Simulation summary

the gas-phase dissociative electron attachment e⁻ + Ru(allyl)Br(CO) → RuBr(CO) + allyl⁻ by r²SCAN-D4//ωB97X-D3(BJ) (remark: not checked against measurements; a ground state's spin is unsure) -> thermochemical threshold energy at 0 K 3.01 eV
the gas-phase dissociative electron attachment e⁻ + PCl2Br → PCl2 + Br⁻ by ωB97M-V//ωB97X-D3(BJ) (remark: not checked against measurements) -> thermochemical threshold energy at 0 K -0.65 eV